Simulation summary

With r2SCAN, we obtain for ErMgAg [P-62m] an electric field gradient (EFG) V_zz at magnesium nuclei of -0.18 ×10²¹ V/m², a η_Q(Mg) of 0.37, a magnitude of e²qQ/h at the Mg site of 0.866 MHz and a highest ν_NQR(Mg) of 0.253 MHz.

With r2SCAN, we obtain for Ga₃Ir₂Mg [No. 65] an electric field gradient (EFG) V_zz at magnesium nuclei of 4.36 ×10²¹ V/m², a η_Q(Mg) of 0.36, a magnitude of e²qQ/h at the Mg site of 21.0 MHz and a highest ν_NQR(Mg) of 6.14 MHz.